First-principles data

Within r2SCAN, a (1 0 0)-oriented surface of ordered CdSe$_{0.25}$S$_{0.75}$ (space group P$\bar{4}$3m, No. 215) is found to have a γ$_{surf}$ of 0.57 J m⁻².

Within r2SCAN, a (2 1 1)-oriented surface of Ta$_{2}$WRu (space group Fm$\bar{3}$m, No. 225) is found to have a γ$_{surf}$ of 3.33 J m⁻².

Within r²SCAN+rVV10, a (1 0 5)-oriented surface of Y$_{2}$BC$_{2}$ (space group I4/mmm, No. 139) is found to have a γ$_{surf}$ of 1.92 J m⁻².

The (010) surface of SnVO4 (space group Cmmm) was studied in r²SCAN+U+rVV10, where its γ$_{surf}$ equals 1.16 J m⁻².